{"formula": "PbTi4O9", "sg": "C2", "xc": "vdW-DF3-opt2", "directionally averaged hole effective mass (harmonic mean) [m0]": 2.764}
{"formula": "CsPN2", "sg": "Fd-3m", "xc": "LAK", "remark": "doubtful", "directionally averaged hole effective mass (harmonic mean) [m0]": 0.722}
{"formula": "Li2TiO3", "sg": "Cmmm", "xc": "DFT (PBEsol)", "directionally averaged hole effective mass (harmonic mean) [m0]": 1.370}
{"formula": "YCO3F", "sg": "P-62m", "xc": "DFT (LDA)", "directionally averaged hole effective mass (harmonic mean) [m0]": 1.878}
{"formula": "NbVO5", "sg": "Ama2", "xc": "HSE03", "remark": "doubtful", "directionally averaged hole effective mass (harmonic mean) [m0]": 3.028}
{"formula": "Mg2Zn2CdO5", "sg": "Cm", "xc": "hybrid DFT (HSE06)", "directionally averaged hole effective mass (harmonic mean) [m0]": 1.293, "arithmetic mean of the Voigt and Reuss shear moduli [GPa]": 41.66, "aggregate Young's modulus Y (VRH) [GPa]": 112.7, "frequency of the highest optical mode at Γ in the computed cell [cm⁻¹]": 590.8, "mixing energy relative to Mg2Zn3O5 and Mg2Cd3O5 in the Imm2 structure [meV atom⁻¹]": 5.067, "ν_VRH": 0.352}
{"formula": "YInO3", "sg": "Pnma", "xc": "DFT (PBEsol)", "directionally averaged hole effective mass (harmonic mean) [m0]": 1.188, "arithmetic mean of the Voigt and Reuss shear moduli [GPa]": 57.90, "aggregate Young's modulus Y (VRH) [GPa]": 154.7, "ν_VRH": 0.336, "longitudinal sound speed in the polycrystalline material [km s⁻¹]": 5.997}
{"formula": "YAlO3", "sg": "P3m1", "xc": "DFT (LDA)", "directionally averaged hole effective mass (harmonic mean) [m0]": 1.352}
{"formula": "In6AlP7", "sg": "R3m", "xc": "DFT (r2SCAN)", "directionally averaged hole effective mass (harmonic mean) [m0]": 0.215}
{"formula": "Sr4Te2BrCl3", "sg": "Cm", "xc": "r2SCAN+D3(BJ)", "remark": "doubtful", "directionally averaged hole effective mass (harmonic mean) [m0]": 0.832}
{"formula": "AuS2I", "sg": "C2221", "xc": "r2SCAN+D4", "remark": "doubtful", "directionally averaged hole effective mass (harmonic mean) [m0]": 0.729}
{"formula": "HfPtSi", "sg": "F-43m", "xc": "DFT (PBEsol)", "directionally averaged hole effective mass (harmonic mean) [m0]": 0.437, "arithmetic mean of the Voigt and Reuss shear moduli [GPa]": 71.41, "aggregate Young's modulus Y (VRH) [GPa]": 188.8, "elastic stiffness constant C11 [GPa]": 248.5, "elastic stiffness constant C12 [GPa]": 141.5}
{"formula": "PbZn3O4", "sg": "P-4m2", "xc": "DFT (PBEsol)", "directionally averaged hole effective mass (harmonic mean) [m0]": 1.463}
{"formula": "Ga2Si2O7", "sg": "C2/m", "xc": "DFT (PBEsol)", "directionally averaged hole effective mass (harmonic mean) [m0]": 1.537, "arithmetic mean of the Voigt and Reuss shear moduli [GPa]": 60.71, "aggregate Young's modulus Y (VRH) [GPa]": 164.2, "ν_VRH": 0.352, "longitudinal sound speed in the polycrystalline material [km s⁻¹]": 7.726}
{"formula": "K4H4TeS3", "sg": "P1", "xc": "DFT (r2SCAN)", "directionally averaged hole effective mass (harmonic mean) [m0]": 1.987, "arithmetic mean of the Voigt and Reuss shear moduli [GPa]": 6.40, "aggregate Young's modulus Y (VRH) [GPa]": 16.96, "frequency of the highest optical mode at Γ in the computed cell [cm⁻¹]": 4267, "ν_VRH": 0.324, "longitudinal sound speed in the polycrystalline material [km s⁻¹]": 3.296}
{"formula": "MgIn2SnN4", "sg": "I-42m", "xc": "DFT (r2SCAN)", "directionally averaged hole effective mass (harmonic mean) [m0]": 0.229}
{"formula": "LaAlSe2", "sg": "P21", "xc": "DFT (r2SCAN)", "directionally averaged hole effective mass (harmonic mean) [m0]": 0.386}
{"formula": "Ba3SrBi2O", "sg": "Immm", "xc": "DFT (r2SCAN)", "directionally averaged hole effective mass (harmonic mean) [m0]": 0.238, "frequency of the highest optical mode at Γ in the computed cell [cm⁻¹]": 246.3}
{"formula": "ordered Cs0.5Na0.5Cl", "sg": "P4/nmm", "xc": "DFT (PBEsol)", "remark": "doubtful", "directionally averaged hole effective mass (harmonic mean) [m0]": 1.668}
{"formula": "Ge2BiSbTe5", "sg": "Cm", "xc": "vdW-DF2", "directionally averaged hole effective mass (harmonic mean) [m0]": 0.281}
{"formula": "Ga2AlPAs2", "sg": "I-4m2", "xc": "PBEsol+D3(BJ)+SOC", "directionally averaged hole effective mass (harmonic mean) [m0]": 0.165}
{"formula": "La4Al3GaO12", "sg": "P-1", "xc": "r2SCAN+rVV10", "remark": "doubtful", "directionally averaged hole effective mass (harmonic mean) [m0]": 1.535}
{"formula": "MgCdHgZnTe4", "sg": "Pm", "xc": "DFT (r2SCAN)", "directionally averaged hole effective mass (harmonic mean) [m0]": 0.227, "frequency of the highest optical mode at Γ in the computed cell [cm⁻¹]": 249.2, "mixing energy relative to MgCd2ZnTe4 and MgHg2ZnTe4 in the Pmm2 structure [meV atom⁻¹]": 0.426}
{"formula": "MgHgZn2Te4", "sg": "I-42m", "xc": "DFT (r2SCAN)", "directionally averaged hole effective mass (harmonic mean) [m0]": 0.254, "frequency of the highest optical mode at Γ in the computed cell [cm⁻¹]": 269.3}